Simulation summary

* Cu2CdSiSe3S (Cm, #8): r2SCAN meta-GGA shear modulus 27.2 GPa, E-modulus 72.4 GPa, Poisson's ratio 0.33, volumetric mass density 5.18 g cm⁻³, bulk modulus of elasticity 70.2 GPa, elastic anisotropy (universal index) 0.84
* anilite Cu7S4: r2SCAN meta-GGA shear modulus 18.3 GPa, E-modulus 51.5 GPa, Poisson's ratio 0.40, volumetric mass density 5.70 g cm⁻³, bulk modulus of elasticity 90.0 GPa, elastic anisotropy (universal index) 1.7 [lab value: density = 5.68 g/cm³ (anilite, X-ray density)]